Computed values

bare β-Si3N4(0001), N atom (bonded to H, C and Si, and to Si of the surface; donating an H bond to N; N-C 1.51 Å, N-Si 2.17 Å, N-surface Si 1.74 Å) of intact adsorbed SiH2(NHtBu)2, coverage 0.67 per nm²; r²SCAN ΔSCF on r²SCAN+rVV10 geometries (remark: its lab check passed, but had no case like this; the surface is metastable, as it has a lower form; partly dissociated, with a bond stretched by over 18%; at best metastable, as a reacted form is lower); EB(N 1s) (adsorbate-free surface E_vac = 0, calibrated to one experimental line) 403.85 eV; N 1s BE shift from the substrate signal 1.21 eV; initial-state contribution to the substrate-referenced nitrogen 1s binding-energy shift 0.98 eV; ΔBE_final(N 1s) vs. substrate peak 0.23 eV
F-covered Si(100)-p(2×1) with all dimers doubly occupied (one F per dimer Si), N atom (in H8NSi3; bonded to 3 Si) of reacted trisilylamine (split into FH8NSi3 (with F from the slab, with no bond to the surface) and H (on Si)), coverage 0.85 per nm²; r²SCAN ΔSCF on r²SCAN+rVV10 geometries (remark: its lab check passed, but had no case like this; other products may be lower); EB(N 1s) (adsorbate-free surface E_vac = 0, calibrated to one experimental line) 403.69 eV
hydroxyl-covered monoclinic HfO₂(1̄11) with OH densities of 2.3 nm⁻² (terminal) and 2.3 nm⁻² (bridging), N atom (bonded to 2 C and Si, and to Hf of the surface) of intact adsorbed SiH3(NMe2), coverage 0.76 per nm²; HSE06 ΔSCF on r²SCAN+rVV10 geometries (remark: its lab check passed, but had no case like this); EB(N 1s) (adsorbate-free surface E_vac = 0, calibrated to one experimental line) 403.37 eV
hydroxylated m-ZrO₂(001) slab with 7.5 bridge-bonded OH per nm² of surface, N atom (in C6H18HfN3; bonded to 2 C and Hf, and to Zr of the surface) of the adsorbed product of the step O-H* + Hf(NMe2)4 → O-Hf(NMe2)3* + HNMe2, coverage 0.93 per nm²; HSE06 ΔSCF on r²SCAN+rVV10 geometries (remark: its lab check passed, but had no case like this; the product may have lower forms); EB(N 1s) (adsorbate-free surface E_vac = 0, calibrated to one experimental line) 402.92 eV